Simulation summary

amorphous InGaZnO$_{4}$ with a low mass density of 5.53 g cm⁻³, O atom (neighbours Ga at 1.94 Å (which has 5 O), Zn at 2.01 Å (4 O), In at 2.12 Å (5 O), In at 2.20 Å (5 O); 3.3 Å from the defect) at interstitial H (charge -1; as H on metal; nearest metals Zn at 1.6 Å, Zn at 1.7 Å, In at 3.2 Å, In at 3.4 Å and Zn at 3.4 Å); DFT (r2SCAN) (remark: such values missed their lab check; a learned potential made the glass; usually not the lowest form at this charge); NQCC C_Q for ¹⁷O: -2.16 MHz; electric-field-gradient (EFG) asymmetry η: 0.60
amorphous In-Zn-O with In:Zn = 1:3, O atom (bonded to 2 In and 2 Zn; 3.81 Å from the defect) at an O vacancy holding two H (charge +2; as one H on metal and a hydroxyl; the missing O was bonded to 2 In and 2 Zn; nearest metals Zn at 1.8 Å, Zn at 2.3 Å, In at 2.5 Å, In at 2.6 Å and Zn at 2.8 Å); DFT (r2SCAN) (remark: such values missed their lab check; a learned potential made the glass); NQCC C_Q for ¹⁷O: 2.02 MHz; electric-field-gradient (EFG) asymmetry η: 0.45